Simulation summary

Pd2RhNi7 (C2) by r2SCAN+rVV10 -> total magnetic moment per atom 0.7 μB/atom